* α-cristobalite SiO2(101) surface with 4.9 single silanol groups per nm², surface O atom (bonded to H and Si, and to Sr of the adsorbate; 0.1 Å above the adsorbate-free surface's top heavy atom; one of 2 alike) beside intact adsorbed SrCp2, coverage 0.61 × 10¹⁴ cm⁻²: HSE06 ΔSCF on r2SCAN+rVV10 geometries (remark: its lab check passed, but had no case like this) EB(O 1s) (adsorbate-free surface E_vac = 0, calibrated to one experimental line) 538.65 eV, O 1s CLS relative to the substrate component 0.70 eV